First-principles data

At the rVV10 level, a two-dimensional (2D) nanosheet of InSbS (C2/m) (4-layer-thick film) shows an electron effective mass m* of 0.18 m_0.